Simulation summary

The (010) face of strontium gold tin selenide (SrAu2SnSe4) (space group I222) (11.8 Å film) was studied in GGA-PBEsol, where its calculated direct gap Eg,dir equals 0.824 eV.
Within HSE, francium nickel chloride (Fr2NiCl6) (space group Fm-3m) is found to have a calculated direct gap Eg,dir of 2.154 eV.
Within r²SCAN+D3(BJ), the (100) face of indium aluminum arsenide (In2AlAs3) (space group C2) (18.9 Å film) is found to have a calculated direct gap Eg,dir of 1.228 eV.
Within HSE, Hg2Cd3S4Se (space group I-4m2) is found to have a calculated direct gap Eg,dir of 1.007 eV.